First-principles data

Calculations on an ordered monolayer of the alcohol C10H5F17O (R-OH → RO* + H*, R = 1H,1H,2H,2H-perfluorodecyl, H* on a surface anion) on bare monoclinic ZrO2(-111) (2.25 molecules per nm², 1 per cell) with rev-vdW-DF2 (remark: this kind of calculation missed its lab check; such tilts were far too large) yield a tilt of the tails from the surface normal of 56 degrees. With HSE06 on r2SCAN geometries, we obtain for an O atom (bonded to 2 Ga and 1 Zn; 3.86 Å from the defect) at an O vacancy with one H 2.5 Å away (charge -1; as H on metal; the missing O was bonded to 2 In, 1 Ga and 1 Zn; the metals nearest to the vacant site are In at 1.8 Å, In at 1.9 Å, Ga at 2.3 Å, Zn at 2.5 Å and Zn at 3.7 Å) in a-InGaZnO (In:Ga:Zn = 1:3:2) (remark: such values missed their lab check; a learned potential made the glass; metals trap two of the electrons, and in HSE06 such forms are almost never as stable as charge +1) a quadrupole coupling C_Q of ¹⁷O of -2.90 MHz. With RPBE//rev-vdW-DF2, we obtain for the elementary step BCl₂* + * → BCl* + Cl* on Rh(100) (remark: not checked against measurements) a reaction energy (each species adsorbed separately) of -1.15 eV. With DFT-HSE06, we obtain for a Ge atom (bonded to 3 Si at 2.38 to 2.39 Å; 2.3 Å from the defect's centre; 7.3 Å into the Si0.75Ge0.25 from the Si0.75Ge0.25/SiO2 interface at the channel's lower face) at a Si vacancy (charge 0; spin moment 2 μB; 7.3 Å into the Si0.75Ge0.25 from the Si0.75Ge0.25/SiO2 interface at the channel's upper face) in a stack of HfO₂/SiO₂ on s-Si₀.₇₅Ge₀.₂₅(001) (pseudomorphic to Si) (remark: one small model of the interface; the alloy is an ordered stand-in) an intrinsic-atomic-orbital (IAO) charge of Ge (ground state) of -0.12 e. With r2SCAN+rVV10, we obtain for the band of the up-and-down vibration of H bonded to three W (mixed with the in-plane vibration of H bonded to three W; one mode per cell) at the reacting site after the step aniline → NHPh* + H* (aniline dissociates at a bond to H) on pristine W(110) (1.1 nm² per periodic cell) (remark: such values missed their lab check in r2SCAN+rVV10; the product may have lower forms) a harmonic wavenumber of 1391 cm-1 and a harmonic wavenumber with D in place of H of 984 cm-1. With RPBE, we obtain for diffusion of the interstitial H along the (112)[1-10] symmetric tilt grain boundary in θ-CuAl2 (remark: not checked against measurements) a migration barrier (along [1-10]) of 0.66 eV, a migration barrier (along [11-1]) of 0.60 eV, a migration barrier in the easiest direction minus the bulk's of 0.48 eV and a migration barrier in the easiest direction minus the bulk's, plus the segregation energy of 0.43 eV. With LAK on r2SCAN geometries, we obtain for a Zn atom (bonded to 4 O at 1.96 to 2.12 Å) in amorphous InGaZnO₄ generated with a cooling rate of 3 K/ps (defect-free, melt-quenched sample 6) (remark: such values missed their lab check; a learned potential made the glass) a quadrupole coupling C_Q of ⁶⁷Zn of -20.1 MHz. With harmonic transition-state theory on rev-vdW-DF2, we obtain for the reaction Ru(chd)(CO)3* → Ru(CO)3* + chd* on Ru(10-15) precovered with 5.9 NH per nm² (1.69 nm² cell, chd: 1,3-cyclohexadiene) (remark: this method missed its lab check on clean surfaces' barriers; the layer rearranges into a higher form than its reference, and a lower one may exist; an adsorbed state may be short-lived; the search may have missed a lower arrangement of the layer; DFT didn't follow the whole path; may be too fast, as any rise to the separated fragments isn't counted) a log10 of the forward rate constant in s⁻¹ (200 °C) of -1.5, a log10 of the forward rate constant in s⁻¹ (300 °C) of 1.0 and a log10 of the forward rate constant in s⁻¹ (400 °C) of 2.8. With binary-encounter-Bethe (BEB) theory on Hartree-Fock orbitals with an ωB97M-V threshold, we obtain for gaseous TeCl(OiPr) (name: chloro(isopropoxo)tellurium) (remark: this method missed its lab check) a peak total electron-impact ionization cross section of 16.8 Å². Calculations on the reaction SiH3CH3* → SiH2CH3* + H* on Si-terminated NiSi2(111) precovered with 7.8 CO per nm² (1.15 nm² cell) with RPBE//rev-vdW-DF2 (remark: the layer has a lower arrangement that the search missed; the surface itself rearranges; the layer is metastable; it binds differently on the clean surface) yield an energy of the transition state less that on the clean surface, both relative to the gas of 0.13 eV. With r2SCAN on HSE06 geometries, we obtain for a Si-on-Hf antisite defect neighboring a Si-on-Hf antisite defect in hafnon (hafnium silicate) (charge -1, spin 1/2, about C1 symmetry, nucleus: O with 2 Si at 1.66 to 1.68 Å and 1 Hf at 2.51 Å, 2.9 Å from the atom with the most spin) (remark: this charge is never the stable one; in a test radical the isotropic part was over 25% off the all-electron value) an isotropic ¹⁷O hyperfine coupling a of -48.1 MHz and an axial ¹⁷O hyperfine coupling b (A∥ = a + 2b) of -5.51 MHz. With DFT-HSE06, we obtain for oxygen interstitial (O_i) in amorphous Ga-Zn oxide with Ga:Zn = 2:1 (electron chemical potential at the CBM, ½O₂ as the reservoir) (remark: a learned potential made the glass; not checked against measurements, and a related check on crystals missed) a standard deviation over sites of the formation energy (charge 0) of 0.17 eV and a standard deviation over sites of the formation energy (charge -2) of 0.42 eV. Calculations on an α-In2Se3-type monolayer of AlInSe3 (Se-Al-Se-In-Se from the bottom) (relaxed from a polar start, fourfold metal below and sixfold above) with DFT-PBEsol (remark: not checked against measurements; another form is lower than the polar one) yield a lattice constant of 3.905 Å, a thickness between its outer atomic planes of 6.46 Å, a height of the middle anion above the metals' mean of 0.294 Å, an out-of-plane 2D polarization (positive upward) of -12.42 pC/m and an electrostatic potential step (vacuum above minus below) of -1.403 V. With DFT-HSE06, we obtain for a H interstitial defect neighboring a N vacancy in c-boron nitride (charge +1, spin 1/2, about C3v symmetry, nucleus: B with 1 H at 1.22 Å and 3 N at 1.54 Å, 1.22 Å from the atom with the most spin) a quadrupole coupling eQVzz/h of ¹¹B of -0.66 MHz, a field-gradient asymmetry η of 0.00, a net spin on the atom (in its Voronoi cell) of 0.132 electrons, a net s spin on the atom (in its PAW sphere) of 0.031 electrons and a net p spin on the atom (in its PAW sphere) of 0.134 electrons. With DFT-r2SCAN, we obtain for a F interstitial defect neighboring a Ga vacancy in α-gallium nitride (net magnetization 0 μB (q = -2), 1 μB (q = -3)) (remark: a lower electronic state was found; one charge is never the lowest (negative U); one vibration describes it poorly; such barriers missed their lab check, and real ones can be far lower) a classical capture barrier from the configuration-coordinate curves (electron capture at charge -2) of 0.76 eV. With LAK on r2SCAN geometries, we obtain for a Zn atom (bonded to 3 O; to 4 O without the defect; 1.80 Å from the defect) at an O vacancy (charge +2; the missing O was bonded to 1 Ga and 2 Zn; nearest metals Zn at 1.8 Å, Zn at 1.8 Å, Ga at 2.9 Å, Zn at 3.1 Å and Zn at 3.5 Å) in Ga-Zn-O in the amorphous phase (Ga:Zn at. ratio 1:5) (remark: such values missed their lab check; a learned potential made the glass) a quadrupole coupling C_Q of ⁶⁷Zn of 48.9 MHz.